1. Ba1 Ge2 Rh2 (I4/mmm), As substituting for Ge, 10% As-doped: HSE06 DOS within ~0.4 eV of EF 0.243 states/eV per atom
2. Ag2 Al3 Cu1 W2 (P4mm): rMS-RPBEl DOS within ~0.4 eV of EF 0.590 states/eV per atom
3. Ga2 Ir1 La1 Pd1 (P4/nmm): PBEsol DOS within ~0.2 eV of EF 0.811 states/eV per atom
4. CrRh2Sn (P4/mmm): MGGAC DOS within ~0.4 eV of EF 0.542 states/eV per atom, spin polarization around the Fermi energy 57.38 %, max. atomic spin moment ms 3.568 Bohr magnetons
5. YbZn11 (I41/amd), neutral Yb-on-Zn antisite (site 2 of 3), 24-atom cell: r2SCAN (remark: doubtful) DOS within ~0.4 eV of EF 1.279 states/eV per atom
6. Au1 Ca2 N1 Pt1 (P4/mmm), S substituting for N, 1 of 8 replaced: r2SCAN DOS within ~0.4 eV of EF 0.389 states/eV per atom
7. Ag1 F5 Mg2 (Cmcm), neutral interstitial O atom, 48-atom supercell, referenced to the pure elements: PBEsol E_f 2.37 eV
8. Y3NiIn5 (P-62m): PBEsol bulk modulus 77 GPa